Simulation summary

Calculations on a Zn atom (bonded to 4 O; 3.53 Å from the defect) at an O vacancy (charge +2; the missing O was bonded to 1 In and 2 Zn; nearest metals Zn at 2.2 Å, In at 2.2 Å, Zn at 2.2 Å, Zn at 2.5 Å and Zn at 2.8 Å) in amorphous ternary oxide containing indium and zinc in a mole ratio of 1 to 3 with HSE06 on r²SCAN geometries (remark: such values missed their lab check; a learned potential made the glass) yield a QCC C_Q for Zn-67 of -17.2 MHz.
Calculations on a loss peak (mostly the O-H stretch of OH bonded to Sn; the lower in wavenumber of 2 such) in the infrared difference spectrum (after less before, reacting groups only, field normal to the surface, 20 cm-1 line width) of the step Sn-O-H* + HfCl4 → Sn-O-HfCl3* + HCl (earlier: SnCl4 binds at O-H and loses Cl as HCl, then H2O replaces the grafted group's Cl with OH, releasing HCl (three times)) on α-cristobalite SiO2(101) surface with 4.9 single silanol groups per nm² (computational cell 1.6 nm² in area) with r²SCAN+rVV10 (remark: such values missed their lab check in r2SCAN+rVV10; the product may have lower forms) yield an ω_harm of 3758 cm^-1.
Calculations on the surface reaction NiCl2* → NiCl* + Cl* on nickel-terminated δ-Ni2Si(100) (axes b < a < c) precovered with 11.5 hydrogen atoms/nm² (slab area 1.05 × 10⁻¹⁴ cm² per cell) with harmonic transition-state theory on optB88-vdW//rev-vdW-DF2 (remark: the same calculation in rev-vdW-DF2 missed its lab check on clean surfaces' barriers) yield a log10 of the forward rate constant in s⁻¹ at 200 °C of 9.7, a log10 of the forward rate constant in s⁻¹ at 300 °C of 10.2, a log10 of the forward rate constant in s⁻¹ at 400 °C of 10.6 and a log10 of the reactive sticking coefficient at 300 °C, neglecting site blocking by the layer of 0.0.
Calculations on an O atom (bonded to 2 Hf at 1.96 to 1.98 Å with an angle of 136°; 3.1 Å from the defect's centre; 2.1 Å into the amorphous HfO2 from the interface) at an O dangling bond (backed by three Hf) (charge -1; 2.0 Å into the amorphous HfO2 from the interface) in a stack of 1L MoS2 covered by amorphous HfO2 with HSE06 ΔSCF on HSE06+D3(BJ) geometries (remark: atoms' shifts narrowly missed their lab check; one small model of the interface) yield a XPS binding-energy shift of O 1s from the same atom's defect-free value of -0.23 eV.